First-principles data

CaCo2GeC (space group Cmcm) by r²SCAN -> minimum Co–C interatomic distance 1.71 Å, minimum Co–Ge interatomic distance 2.39 Å, minimum Ca–C interatomic distance 2.62 Å
Ni3Ho2B6 (space group Cmmm, No. 65) by r²SCAN -> bare plasma frequency ωpl 3.33 eV, rms band velocity at the Fermi level 3.75 ×10⁵ m/s, ρ0 × λ 18.4 ×10⁻¹⁶ Ω m², plasma frequency along the direction where it is lowest 2.76 eV, Drude plasma energy (maximum over directions) 3.63 eV, ρ0λ along the best axis 15.8 ×10⁻¹⁶ Ω m²
Zn3PtSc4 (space group Pmmm, No. 47) by r²SCAN -> mean Bader basin volume V_Bader of Sc 11.6 Å3, mean Bader basin volume V_Bader of Pt 29.0 Å3, mean Bader basin volume V_Bader of Zn 23.3 Å3
TlFr5Br6 (space group C2/m, No. 12) by r²SCAN+rVV10 -> main component Vzz of the EFG tensor at Tl 1.08 ×10²¹ V/m², EFG asymmetry (Tl) 0.18
NpHBr2 (space group P63/mmc, No. 194) by r²SCAN+rVV10 -> Np 6d electron count per atom (filled states) 2.0, Np 5f electron count per atom (filled states) 4.2, centre of gravity of the occupied Np 5f states with respect to the top of the valence band -0.40 eV, H 1s electron count per atom (filled states) 1.1, centre of gravity of the occupied H 1s states with respect to the top of the valence band -3.71 eV, Br 4p electron count per atom (filled states) 5.2
CuMoZrHf (space group F-43m, No. 216) by r²SCAN -> computed bandgap 0.00 eV
CrAt3 (space group R-3, No. 148) by r²SCAN+rVV10 -> Cr atomic magnetic moment μ(Cr) 3.23 μB, At atomic magnetic moment μ(At) -0.10 μB
BaNa6Br8 (space group Fm-3m, No. 225) by r²SCAN+rVV10 -> formation energy from the elements -1.89 eV atom⁻¹
ZnBiO2F (space group P21/m, No. 11) by r²SCAN+rVV10 -> minimum Zn–F interatomic distance 1.93 Å, minimum Zn–O interatomic distance 2.01 Å, minimum Bi–O interatomic distance 2.10 Å
AgNiPdF6 (space group P42nm) by r²SCAN+U -> silver 4d density of states at the Fermi energy per eV per silver atom 0.51, nickel 3d density of states at the Fermi energy per eV per nickel atom 0.028, palladium 4d density of states at the Fermi energy per eV per palladium atom 0.46, fluorine 2p density of states at the Fermi energy per eV per fluorine atom 0.096
NbBaO3 (space group P63/mmc, No. 194) by r²SCAN -> E(VB) − E(VB−1) 1.27 eV
Bi2PtPd2 (space group R-3m, No. 166) by r²SCAN -> DOS(EF) (with SOC) 0.46 per eV per atom
Cu5IrZr6 (space group Cmmm, No. 65) by r²SCAN -> Fermi-level density of states 0.85 per eV per atom
WOI3 (space group P42/mnm, No. 136) by r²SCAN+U+rVV10 -> V/N 30.5 Å3/atom
Al6ScLa (space group P-6m2, No. 187) by r²SCAN -> average interband dielectric loss factor ε″ over the 800–2500 nm band 39
Ca4SnSe5 (space group C2/m) by r²SCAN+rVV10 -> electron effective mass along b 0.35 m0, effective electron mass at 20° to the a direction 0.44 m0, me* (20° from c*) 0.64 m0